## D03 Fe3Ga (Fm-3m)
PBEsol results
formation energy: -0.09 eV per atom